Computed values

- bromellite (beryllium oxide), uniaxial [1-100] strain of -1%: G0W0+BSE RI at 589 nm (incl. excitons) 1.734 [measured: unstrained BeO (hexagonal, P63mc): refractive index 1.72 (at 589 nm)]
- Lu$_{4}$N$_{2}$S$_{2}$Se (#12): DFT-r2SCAN heat of formation -2.15 eV/atom
- Fe$_{2}$YSiP (#107): DFT-PBEsol average DOS within approximately ±0.2 eV of the Fermi level 0.548 states/eV per atom, arithmetic mean of the Voigt and Reuss shear moduli 113.9 GPa, E$_{Hill}$ 278.6 GPa, elastic modulus C$_{11}$ 322.9 GPa, elastic modulus C$_{12}$ 108.5 GPa, elastic modulus C$_{13}$ 100.6 GPa
- Ti3IrRh2 (P4/mmm): PET-OMat-S (machine-learned potential) (remark: without LO-TO splitting) highest phonon wavenumber at q = 0 (without LO–TO splitting) 275 cm⁻¹